crystal	space group	method	result
Cu$_{3}$PSe$_{4}$ (copper selenophosphate)	#31	r2SCAN	density 5.48 g/cm³; energy above competing phases -18 meV/atom; cohesive energy 3.36 eV/atom
Ta$_{3}$N$_{4}$	#38	r2SCAN	density 13.69 g/cm³; energy above competing phases 45 meV/atom; cohesive energy 7.41 eV/atom; states at Fermi level 0.19 per eV per atom